Computed values

BeAl₂S₄ [#82] was studied in DFT-r2SCAN, where its B_0 equals 60 GPa.